First-principles data

CaFeRuB₂ (calcium iron ruthenium boride) (I4̄m2, #119), 99Ru Mössbauer effect; DFT-r2SCAN; isomer shift against Ru metal (Ru): 0.05 mm/s; quadrupole coupling (Ru): 0.84 mm/s; field gradient Vzz (Ru): 10.8 ×10²¹ V/m²; field gradient's asymmetry (Ru): 0.00
La₃RuAg intermetallic (Pnma, #62), 99Ru Mössbauer effect; DFT-r2SCAN; isomer shift against Ru metal (Ru): 0.33 mm/s; quadrupole coupling (Ru): -0.64 mm/s; field gradient Vzz (Ru): -8.29 ×10²¹ V/m²; field gradient's asymmetry (Ru): 0.96
VCoRu₂ intermetallic (P4/mmm, #123), 99Ru Mössbauer effect; DFT-r2SCAN; isomer shift against Ru metal (Ru): 0.11 mm/s
V₂MoRu intermetallic (Fm3̄m, #225), 99Ru Mössbauer effect; DFT-r2SCAN; isomer shift against Ru metal (Ru): 0.17 mm/s; quadrupole coupling (Ru): 0.00 mm/s
Ba₂BiRuO₆ (barium bismuth ruthenium oxide) (Fm3̄m, #225), 99Ru Mössbauer effect; DFT-r2SCAN; isomer shift against Ru metal (Ru): 0.01 mm/s; quadrupole coupling (Ru): 0.00 mm/s; field gradient Vzz (Ru): -0.033 ×10²¹ V/m²; field gradient's asymmetry (Ru): 0.00
LaRuP (lanthanum ruthenium phosphide) (P2₁3, #198), 99Ru Mössbauer effect; DFT-r2SCAN; isomer shift against Ru metal (Ru): -0.12 mm/s; quadrupole coupling (Ru): 0.83 mm/s; field gradient Vzz (Ru): 10.7 ×10²¹ V/m²; field gradient's asymmetry (Ru): 0.00
V2RuIr (Immm), 99Ru Mössbauer spectrum; DFT-r2SCAN; isomer shift against Ru metal (Ru): 0.01 mm/s; quadrupole coupling (Ru): 0.15 mm/s; field gradient Vzz (Ru): 1.92 ×10²¹ V/m²; field gradient's asymmetry (Ru): 0.90
Cu1 O6 Ru1 Te1 (C2/c, #15), 99Ru Mössbauer effect; DFT-r2SCAN; isomer shift against Ru metal (Ru): -0.21 mm/s; quadrupole coupling (Ru): 0.60 mm/s; field gradient Vzz (Ru): 7.70 ×10²¹ V/m²; field gradient's asymmetry (Ru): 0.20
Cr₂Ru₂N (chromium ruthenium nitride) (R3̄m, #166), 99Ru Mössbauer effect; DFT-r2SCAN; isomer shift against Ru metal (Ru): 0.02 mm/s; quadrupole coupling (Ru): 0.07 mm/s; field gradient Vzz (Ru): 0.97 ×10²¹ V/m²; field gradient's asymmetry (Ru): 0.95
Sr₂TiRuO₆ (strontium titanium ruthenium oxide) (I4/m, #87), 99Ru Mössbauer effect; DFT-r2SCAN; isomer shift against Ru metal (Ru): -0.20 mm/s
CaRu₂Zn₂C (calcium ruthenium zinc carbide) (P4/mmm, #123), 99Ru Mössbauer effect; DFT-r2SCAN; isomer shift against Ru metal (Ru): -0.32 mm/s; quadrupole coupling (Ru): 0.89 mm/s; field gradient Vzz (Ru): 11.5 ×10²¹ V/m²; field gradient's asymmetry (Ru): 0.18
Nb₃Ru₂Au intermetallic (P4/mmm, #123), 99Ru Mössbauer effect; DFT-r2SCAN; isomer shift against Ru metal (Ru): 0.08 mm/s; quadrupole coupling (Ru): 0.15 mm/s; field gradient Vzz (Ru): 1.98 ×10²¹ V/m²; field gradient's asymmetry (Ru): 0.00